Simulation summary

Q: What does PBEsol on r2SCAN+rVV10 geometries give for a freestanding (101)-oriented tetragonal ZrO2 (P42/nmc) thin film with a thickness of 6 cation layers (indexed on a 3.6 × 3.6 × 5.2 Å cell, with 2 H2O taken up on each face, doped with 1 Ge for Zr per 45 Å² cell, dopants in the second cation layer) (remark: the same calculation in r2SCAN+rVV10 missed its lab check)?
A: The E(Ge at site) − E(Ge at mid-film), negative if favorable is -0.480 eV per Ge.